DFT results

R3m-phase InGaZnO4 doped on the Zn site at V/(V + Zn) = 11.1 at.% (1.4×10²¹ V atoms/cm³), crystalline, separate Ga and Zn layers, periodic dopants (q = 0), undoped r2SCAN cell, w/o SOC by r²SCAN (remark: the same calculation in HSE06 missed its lab check) -> band-filling shift of the absorption edge for as many electrons in the rigid bands of the dopant-free host 1.350 eV, optical effective mass of the undoped host in the rigid-band approximation at the same electron concentration 0.467 m_0, bare plasma energy for the same number of electrons in the rigid bands of the undoped host 2.01 eV
reaction Ru(C6H6)(chd)* → Ru(chd)* + C6H6* on Al-terminated RuAl(100) precovered with 14.9 Al per nm², 1.61 nm² cell, chd: 1,3-cyclohexadiene by harmonic transition-state theory on optB88-vdW//rev-vdW-DF2 (remark: the same calculation in rev-vdW-DF2 missed its lab check on clean surfaces' barriers; the barrier may be too high, as the path starts above the reactants' lowest state; the layer is metastable; DFT didn't follow the whole path; may be too fast, as any rise to the separated fragments isn't counted) -> log₁₀ of the forward rate constant kf (s⁻¹) at 200 °C -4.1, log₁₀ of the forward rate constant kf (s⁻¹) at 300 °C -1.4, log₁₀ of the forward rate constant kf (s⁻¹) at 400 °C 0.5, log10 of the reaction probability per incident gas molecule at 300 °C -10.5
the reaction OCHCH2CO* → OCCH2CO* + H* on Ir(100) by optB88-vdW//rev-vdW-DF2 (remark: the same calculation in rev-vdW-DF2 missed its lab check) -> activation barrier relative to the adsorbed reactant 0.38 eV
NO coadsorbed with EtCp on Rh(111) (EtCp preadsorbed at 1.9 nm⁻²), in-plane cell area 1.57 nm² by rev-vdW-DF2 -> shortest N–Rh bond length between adsorbate and surface 2.02 Å, internal N-O bond length of the adsorbate 1.23 Å